Computed values

Compound & Case & Method & Remark & Result \\
\hline
pristine monoclinic HfO$_2$(001) & C atom (bonded to H, 2 C and Ru, and to Hf of the surface; one of 2 alike) of intact adsorbed RuCp2, coverage 0.95 per nm² & HSE06 ΔSCF on r²SCAN+rVV10 geometries & not checked against measurements; the surface is metastable, as it has a lower form; a bond of the surface opens & core-level C 1s binding-energy shift (relative to C bonded to H, 2 C and Ru in gaseous RuCp2) 0.66 eV \\
noncrystalline SiO$_2$ with a mixed termination of Me3SiO (2.1 per nm²) and OH (2.1 per nm²) & etch step (*O)3Si(OSi(CH3)3) + HF(g) + NH3(g) → (*O)3SiF + NH3(g) + Si(CH3)3(OH)(g) (HF replacing OSi(CH3)3, with NH3 as the proton's relay), at the Si that starts bonded to O at 1.59, O at 1.61, O at 1.65 and O at 1.65 Å, whose 1.59 Å bond breaks, 1.45 nm² cell & r²SCAN+rVV10 & one patch of a glass that a learned potential made; one site of one small amorphous model & HOMO level of the slab before the etch step (E$_{vac}$ = 0) -7.00 eV; energy of the lowest unoccupied state of the initial slab, referenced to vacuum -1.40 eV; position of the slab's highest occupied electronic level after the step and loss of any gaseous product (vacuum level set to zero) -7.17 eV; vacuum-referenced energy of the slab's lowest unoccupied state after reaction and desorption of any volatile product -1.48 eV \\